Compound, Space group, Theory, Volume [Å³/atom]
Ta5NbC6, No. 12, PET-OMAD-S (machine-learned potential), 11.0